Simulation summary

Q: What does r2SCAN give for Hf2FeAl3 (space group P6_3/mmc, #194)?
A: The distance between the nearest iron and aluminum atoms is 2.58 Å and the distance between the nearest hafnium and aluminum atoms is 3.00 Å.

Task: estimate the r²SCAN+rVV10 result for C6H16I2N2Pd (space group C2/c, #15).
Answer: distance between the nearest hydrogen and carbon atoms 1.09 Å, distance between the nearest nitrogen and carbon atoms 1.48 Å, distance between the nearest nitrogen and palladium atoms 2.13 Å and distance between the nearest palladium and iodine atoms 2.61 Å